* monoclinic HfO2 [P21/c], Pd on Hf's site, net spin 1 μB at charge +1 and 0 μB at charge 0: HSE06 (remark: from an extrapolated curve; such values missed their lab check) reorganisation energy λ for q = +1, starting at the q = 0 equilibrium geometry 0.95 eV, Huang–Rhys factor in charge state +1, starting from the geometry of charge state 0 31